| crystal | space group | system | theory | remark | total magnetization of the cell [μB] | largest atomic spin magnetic moment [μB] |
|---|---|---|---|---|---|---|
| Al2Ti2GeO9 | C2/m, #12 | H dopant on an O site (site 3 of 7), 1 of 18 replaced | DFT (r2SCAN) | doubtful | 0.500 | 0.146 |